| crystal | space group | system | method | result |
|---|---|---|---|---|
| tetragonal ordered Al₀.₅In₀.₂₅Ga₀.₂₅Sb | P4̄2m, tetragonal | - | GW (G0W0 from PBEsol) | calculated band gap 0.77 eV |
| orthorhombic ScIn₂N₃ | Immm, orthorhombic | - | DFT-r2SCAN | volume 12.3 Å³ per atom |
| 6R-calcium disilicide(112̄0) surface | R3̄m, rhombohedral | 3.9 Å thick film | DFT-PBE | surface energy 0.82 J/m² |
| monoclinic lanthanum disilicate | P2₁/m, monoclinic | bismuth-for-silicon substitution (site 2 of 2), 12.5% Bi substitution | DFT-r2SCAN | lattice constant a 5.159 Å; lattice constant b 8.784 Å; lattice constant c 7.599 Å; mean distance from the doped site to its 4 nearest neighbours 2.083 Å; change in volume per atom 1.738 % |